DFT results

We ran r²SCAN on a film with its surfaces parallel to the (101̄0) planes of Cu₅Al (film thickness ca. 8 Å, Miller–Bravais indices {11-20} in the underlying hexagonal lattice) and found that its density of states within about 0.2 eV of the Fermi level is 0.316 states/eV per atom.